DFT results

| formula | symmetry | case | functional | remark | result |
|---|---|---|---|---|---|
| Br⁻ + SnCl2Br⁺ ion-pair channel of gas-phase SnCl2Br2 under electron impact | - | - | ωB97M-V//ωB97X-D3(BJ) | not checked against measurements | 0 K thermochemical threshold energy 8.22 eV |
| gas-phase ion-pair formation e⁻ + Sn(allyl)2 → Sn(allyl)⁺ + allyl⁻ + e⁻ | - | - | r²SCAN-D4//ωB97X-D3(BJ) | not checked against measurements | 0 K thermochemical threshold energy 7.71 eV |
| HfO2/SiO2 dielectric stack on the (001) surface of Si0.75Ge0.25 constrained in plane to the Si lattice constant | - | Si atom (bonded to 2 O at 1.63 to 1.64 Å, 1 Si at 2.36 Å and 1 Ge at 2.45 Å; 4.6 Å from the defect's centre; 0.2 Å into the Si0.75Ge0.25 from the Si0.75Ge0.25/SiO2 interface at the channel's upper face) at interstitial H (charge +1; 0.9 Å into the Si0.75Ge0.25 from the Si0.75Ge0.25/SiO2 interface at the channel's upper face) in a stack | DFT-HSE06 | one small model of the interface; the alloy is an ordered stand-in | IAO partial charge on Si in the ground state 1.11 e |
| Al | Fm-3m | in tension along [221], other stresses relaxed | DFT-r2SCAN | - | ΔV/V0 at 1% tensile strain 0.4 %; ΔV/V0 at 2.5% tensile strain 1.1 %; ΔV/V0 at 5% tensile strain 2.4 %; ΔV/V0 at 7.5% tensile strain 3.6 %; ΔV/V0 at 10% tensile strain 4.6 %; ΔV/V0 at 12.5% tensile strain 5.4 % |
| loss of H from cyclo[C(C(C)(CH2))CH(O)CHC(C)CHCH]* to the surface, giving cyclo[C(C(C)(CH2))CH(O)CC(C)CHCH]* + H*, on Ru(0001) | - | - | optB88-vdW//rev-vdW-DF2 | not checked against measurements | energy change of the surface reaction, each species adsorbed on its own 0.92 eV |
| rock-salt magnesium oxide | - | Ge_Mg center, neutral | r²SCAN + T-matrix and Boltzmann transport | this method missed its lab check | κph (T = 300 K, n_def = 1 × 10¹⁷ cm⁻³) 53.8 W/(m K); κ_lat(300 K) at a defect concentration of 1×10¹⁸ cm⁻³ 53.5 W/(m K); κph (T = 300 K, n_def = 1 × 10¹⁹ cm⁻³) 51.6 W/(m K); phonon thermal conductivity at room temperature and a defect density of 1 × 10²⁰ cm⁻³ 40.9 W/(m K); phonon thermal conductivity at room temperature and a defect density of 1 × 10²¹ cm⁻³ 20.2 W/(m K) |
| bare TiN(100) | - | surface Ti atom (bonded to 5 N, and to Cl of the adsorbate; 0.1 Å above the adsorbate-free surface's top heavy atom) beside reacted ClF3 (split into Cl (on Ti) and 3 × F (on Ti)), coverage 0.86 per nm² | RPBE ΔSCF on r²SCAN+rVV10 geometries | its lab check passed, but had no case like this; other products may be lower | Ti 2p3/2 CLS relative to the substrate component 0.58 eV |
| Langmuir–Hinshelwood step HI* + O* → OH* + I* on Si-terminated NiSi2(111) | - | - | optB88-vdW//rev-vdW-DF2 | not checked against measurements | energy change of the surface reaction, each species adsorbed on its own -2.11 eV |
| Sc-doped wurtzite GaN with Sc on 16.7% of cation sites | - | stress-free, one quasi-random Ga40Sc8N48 cell, single domain | DFT (LDA) | the same calculation in r2SCAN+rVV10 missed its lab check | d33 6.1 pm/V; d31 -2.7 pm/V; d15 -3.7 pm/V; d33,f piezo coefficient of a clamped thin film (c-axis direction) 3.98 pm/V |
| iridium | No. 225 | interstitial C paired with Ti substituting for Ir, 108-site supercell, 3.39 Å apart, sharing 3 host neighbours, C beside 6 Ir | DFT-r2SCAN | not checked against measurements; the interaction reaches far, so further shells and periodic images may matter | binding energy (positive for attraction) 0.147 eV |
| H_O in a-InGaO (In:Ga = 3:1) | - | - | DFT-HSE06 | a learned potential made the glass; not checked against measurements; in r2SCAN it would probably ionise first at some sites | σ(Em,min) over sites, metal-bound H → OH, q = +1 0.36 eV; site-to-site standard deviation of the lowest H hopping barrier, metal-to-metal hops, q = +1 0.54 eV |
| bare CoSi2(111), ending in a Si-Co-Si trilayer | - | C atom (in C2H6ClSi; bonded to 3 H and Si; one of 2 alike) of reacted SiMe2Cl2 (split into C2H6ClSi (on Co) and Cl (on Co and Si)), coverage 0.91 per nm² | PBEsol ΔSCF on r²SCAN+rVV10 geometries | not checked against measurements; other products may be lower | core-level C 1s binding-energy shift (relative to C bonded to 3 H and Si in gaseous SiMe2Cl2, after adding the adsorbate-free surface's work function) -2.18 eV |